PET-OMat-S (machine-learned potential) gives Co3Ni2 (C2/m) a minimum optical phonon frequency ω_min at the Γ point (imaginary modes negative) of 192.0 cm⁻¹.

LDA predicts that sulfur incorporated on the antimony sublattice (SSb) in aluminum antimonide (P3m1) (under +2.25% of biaxial strain in the (0001) plane, 1 in 18) has an a of 4.418 angstrom, a lattice parameter c of 6.927 angstrom, an average distance from the impurity site to the 4 nearest atoms of 2.520 angstrom and a volume change per atom of -1.583 %.